Computed values

Compound & System & Theory & Remark & Result \\
\hline
clean cobalt (0001) surface & reaction AlMe2(OiPr) → C5H12AlO* + H* (by C-H scission; AlMe2(OiPr) = isopropoxodimethylaluminium), surface cell area 0.84 nm², p = 10 Pa & transition-state theory on rev-vdW-DF2//r2SCAN+rVV10 & this method missed its lab check on sticking probabilities; assumes that the H is carried off; with estimated vibrations & log₁₀ of the net reaction rate per surface site (s⁻¹) at 150 °C, side reactions ignored 4.4; log₁₀ of the net reaction rate per surface site (s⁻¹) at 250 °C, side reactions ignored 4.3; log₁₀ of the net reaction rate per surface site (s⁻¹) at 350 °C, side reactions ignored 4.3; log₁₀ of the net reaction rate per surface site (s⁻¹) at 450 °C, side reactions ignored 4.3 \\
a-Al$_{2}$O$_{3}$ (7.2 OH/nm²) & reaction [C6H6N]* + WCl5 → Cl* + [C6H6N]WCl4 at a full inhibitor layer of aniline (bound by aniline + OH* → C6H6N* + H2O; 4.5 per nm²), less one molecule per cell,, surface cell area 1.11 nm², p = 10 Pa & transition-state theory on rev-vdW-DF2//r2SCAN+rVV10 & not checked against measurements; one patch of a glass that a learned potential made; the slab has a lower form; with estimated vibrations & log₁₀ of the net reaction rate per surface site (s⁻¹) at 250 °C, side reactions ignored -3.5; log₁₀ of the net reaction rate per surface site (s⁻¹) at 400 °C, side reactions ignored -3.2; log₁₀ of the net reaction rate per surface site (s⁻¹) at 550 °C, side reactions ignored -2.9 \\
a-SiO$_{2}$ (4.1 OH/nm²) & reaction O-[C3H9Si]* + Si2Cl6 → O-Si(SiCl3)Cl2* + [C3H9Si]Cl at a full inhibitor layer of (dimethylamino)trimethylsilane (bound by SiMe3(NMe2) + H* → SiC3H9* + C2H7N; 2.8 per nm²), surface cell area 1.45 nm², p = 10 Pa & transition-state theory on ωB97M-V//r2SCAN+rVV10 & not checked against measurements; an unconfirmed saddle; one patch of a glass that a learned potential made; the slab has a lower form; with estimated vibrations & log₁₀ of the net reaction rate per surface site (s⁻¹) at 250 °C, side reactions ignored -15.4; log₁₀ of the net reaction rate per surface site (s⁻¹) at 400 °C, side reactions ignored -12.3; log₁₀ of the net reaction rate per surface site (s⁻¹) at 550 °C, side reactions ignored -10.4 \\
clean tungsten (110) surface & reaction MoOCl4 → MoOCl3* + Cl* at a full inhibitor layer of butanal (bound by butanal → C4H7O* + ½ H2; 4.0 per nm²), less one molecule per cell,, surface cell area 1.48 nm², p = 10 Pa & transition-state theory on rev-vdW-DF2//r2SCAN+rVV10 & not checked against measurements; from a constrained structure, not a true saddle; the inhibitors move aside, over an unknown barrier; the product can fall back, so it assumes a further step that takes 1 s; with estimated vibrations & log₁₀ of the net reaction rate per surface site (s⁻¹) at 250 °C, side reactions ignored 1.4; log₁₀ of the net reaction rate per surface site (s⁻¹) at 400 °C, side reactions ignored 1.1; log₁₀ of the net reaction rate per surface site (s⁻¹) at 550 °C, side reactions ignored 0.9 \\
hydroxylated m-ZrO$_{2}$(-111) with 4.5 bridging OH/nm² & reaction O-H* + Ru(EtCp)2 → O-Ru(EtCp)* + EtCpH (Ru(EtCp)2 = bis(ethylcyclopentadienyl)ruthenium) at a full inhibitor layer of acetylacetone (enol) (bound by Hacac + OH* → C5H7O2* + H2O; 3.0 per nm²), surface cell area 1.33 nm², p = 10 Pa & transition-state theory on optB88-vdW//r2SCAN+rVV10 & not checked against measurements; from a constrained structure, not a true saddle; the final products' energy is unknown; with estimated vibrations & log₁₀ of the net reaction rate per surface site (s⁻¹) at 150 °C, side reactions ignored -56.2; log₁₀ of the net reaction rate per surface site (s⁻¹) at 250 °C, side reactions ignored -45.9; log₁₀ of the net reaction rate per surface site (s⁻¹) at 350 °C, side reactions ignored -38.8 \\
clean ruthenium (0001) surface & reaction TaCl5 → TaCl4* + Cl* at a full inhibitor layer of aniline (bound by aniline → C6H6N* + ½ H2; 1.9 per nm²), less one molecule per cell,, surface cell area 1.57 nm², p = 10 Pa & transition-state theory on rev-vdW-DF2//r2SCAN+rVV10 & not checked against measurements; the product can fall back, so it assumes a further step that takes 1 s; with estimated vibrations & log₁₀ of the net reaction rate per surface site (s⁻¹) at 250 °C, side reactions ignored 4.0; log₁₀ of the net reaction rate per surface site (s⁻¹) at 400 °C, side reactions ignored 3.7; log₁₀ of the net reaction rate per surface site (s⁻¹) at 550 °C, side reactions ignored 3.2 \\
N-MoF$_{5}$* on AlN(0001) (surface Al terminated by 75% NH$_{2}$ and 25% NH$_{3}$), formed by reaction of MoF$_{6}$ with N-H* and elimination of HF & reaction MoF5* + H2 → MoHF4* + HF, surface cell area 1.00 nm², p = 10 Pa & transition-state theory on rev-vdW-DF2//r2SCAN+rVV10 & not checked against measurements; a lower path may exist; the adsorbed by-product has given its proton to another atom; the polar slab has an unscreened field; the precursor's own reaction is doubtful; the reference surface relaxed to a lower form & log₁₀ of the net reaction rate per surface site (s⁻¹) at 150 °C, side reactions ignored -13.4; log₁₀ of the net reaction rate per surface site (s⁻¹) at 250 °C, side reactions ignored -10.5; log₁₀ of the net reaction rate per surface site (s⁻¹) at 350 °C, side reactions ignored -8.6; log₁₀ of the net reaction rate per surface site (s⁻¹) at 450 °C, side reactions ignored -7.2 \\
amorphous TiO2 with 4.1 OH per nm² & reaction O-H* + MoCl5 → O-MoCl4* + HCl at a full inhibitor layer of acetylacetone (enol) (bound by Hacac + OH* → C5H7O2* + H2O; 2.0 per nm²), 1.46 nm² cell, gas at 10 Pa & transition-state theory on optB88-vdW//r2SCAN+rVV10 & not checked against measurements; one patch of a glass that a learned potential made; with estimated vibrations & log₁₀ of the net reaction rate per surface site (s⁻¹) at 250 °C, side reactions ignored 4.1; log₁₀ of the net reaction rate per surface site (s⁻¹) at 400 °C, side reactions ignored 3.9; log₁₀ of the net reaction rate per surface site (s⁻¹) at 550 °C, side reactions ignored 3.4 \\